{"compound": "CdAs", "space_group": "Pbca", "system": "(001) facet, 8.2-Å-thick slab", "method": "PBE", "EA [eV]": 3.86}
{"compound": "CdHf2", "space_group": "I4/mmm", "system": "(001) facet, 13.7-Å-thick slab", "method": "PBE", "surface energy [J/m²]": 2.54}
{"compound": "Mg4CdCuO6", "space_group": "P2/m", "system": "N substituting for O (site 1 of 4), 8.33% N", "method": "LDA", "lattice parameter a [Å]": 5.261, "cell parameter along the b axis [Å]": 2.990, "c-axis length [Å]": 7.478, "mean dopant–neighbour distance over the 5 closest atoms [Å]": 2.108, "relative variation of the volume per atom [%]": 0.372}
{"compound": "Al2InAs2Sb", "space_group": "Imm2", "system": "neutral missing arsenic atom (v_As) (next to 2 Al and 2 In), 30 atoms per supercell", "method": "r2SCAN", "remark": "doubtful", "cell spin magnetic moment [μ_B]": 0.247, "largest single-site spin moment (m_max) [μ_B]": 0.024}